Simulation summary

interstitial C near the interface of SiO2 on 4H-SiC(11-20), 0.9 Å into the amorphous SiO2 from interface 1, bonded to 1 C + 2 Si at charge +2, bonded to 1 C + 2 Si at charge -2
functional: HSE06
remark: one site in one model; includes a wider rearrangement of the stack; this method missed its lab check
E(+1/0) − E_V in terms of the 4H-SiC valence band edge: 0.89 eV
depth of the +1/0 charge transition level below the conduction band edge of 4H-SiC: 2.24 eV
thermodynamic transition level ε(+1/0) relative to the valence band maximum of amorphous SiO₂: 3.28 eV
depth of the (+1/0) defect level below the conduction band edge of amorphous SiO₂: 4.19 eV